Computed values

formula & system & method & remark & nearest-neighbour O_ads–Mo_surf distance [Å] & r(O–H) within the adsorbate [Å] \\
\hline
H2O on O/Mo(110) at an O precoverage of 15.2 atoms/nm² & A = 1.12 nm² & rev-vdW-DF2 & the surface itself rearranges & 2.25 & 0.98 \\